Calculated properties

F (C2/m) (at 4.5 GPa) was studied in rVV10, where its lowest q = 0 optical phonon frequency ν_opt (minus sign if imaginary) equals 116.4 1/cm.